{"formula": "In2GaAsSb2", "sg": "P3m1", "case": "(11-20) surface, 9.0 Å film", "xc": "LDA", "E_vac − E_CBM [eV]": 4.06}